Q: What does unimolecular rate theory on ωB97M(2)//PBE0-D3(BJ) give for gaseous CF4 (10 Pa partial pressure, N2 buffer gas at 100 Pa) (remark: the same calculation in ωB97M-V missed its lab check on main-group rates)?
A: The log₁₀ k_uni,tot (s⁻¹), upper bound for one-step decomposition at T = 100 °C is -58.8, the log₁₀ k_uni,tot (s⁻¹), upper bound for one-step decomposition at T = 200 °C is -43.2, the log₁₀ k_uni,tot (s⁻¹), upper bound for one-step decomposition at T = 300 °C is -33.0 and the log₁₀ k_uni,tot (s⁻¹), upper bound for one-step decomposition at T = 400 °C is -26.0.

Task: estimate the HSE result for normal In-O bond near the interface of a-Al2O3 on a-InGaZn4O7 (2.0 Å into the amorphous InGaZn4O7 from interface 2, total charge 0, reaction: among the atoms of In-O + HF, a step that breaks In-O, Zn-F, Zn-O, Zn-O, O-H and Al-O and forms In-F, Zn-O, Zn-O, Zn-F, O-Al, Al-O and O-H) (remark: one path at one site in one model; a more direct path may be much lower; not checked against measurements).
Answer: ETS relative to neutral site + HF(g) 0.62 eV

Q: What does r2SCAN+rVV10 give for polar orthorhombic (Pca21) ZrO2 with Ta on 3.12% of the cation sites and N on 1.56% of the anion sites (stress-free, one Zr31TaO63N SQS, monodomain, 1 = long axis, 3 = polarization direction with fluorite as the nonpolar reference)?
A: The clamped-ion piezoelectric coefficient e33 is 0.66 C/m2, the e33^int is -2.28 C/m2 and the clamped-ion elastic constant C33 is 427 GPa.

Q: What does r2SCAN+rVV10 give for Ti adatom on a free-standing 1H-MoS2 monolayer with a nearest-neighbour S divacancy in the top layer (adatom arriving from the upper side, at its relaxed position) (remark: this method missed its lab check)?
A: The z coordinate relative to the sheet's mid-plane is 1.87 Å.